Simulation summary

## baddeleyite-type HfO2, Sc atom occupying a Hf lattice site complexed with a C atom occupying an O lattice site, charge +2, spin 1/2, on the O site with 3 Hf at a mean 2.08 Å, about C1 symmetry, nucleus: O with 1 C at 1.42 Å and 3 Hf at 2.20 to 2.56 Å, 1.42 Å from the atom with the most spin
HSE06 results
principal ¹⁷O hyperfine value (smallest in size): 3.27 MHz
principal ¹⁷O hyperfine value (middle in size): 6.22 MHz
principal ¹⁷O hyperfine value (largest in size): -36.4 MHz
core-polarization part of the isotropic ¹⁷O hyperfine coupling: 9.79 MHz

## wurtzite ZnO, Bi atom occupying a Zn lattice site, charge +2, spin 1/2, about C3v symmetry, nucleus: O with 4 Zn at 1.92 to 1.98 Å, 3.15 Å from the atom with the most spin, mean of 6 alike
HSE06 results
principal ¹⁷O hyperfine value (smallest in size): -1.71 MHz
principal ¹⁷O hyperfine value (middle in size): -1.74 MHz
principal ¹⁷O hyperfine value (largest in size): -4.27 MHz
core-polarization part of the isotropic ¹⁷O hyperfine coupling: 0.62 MHz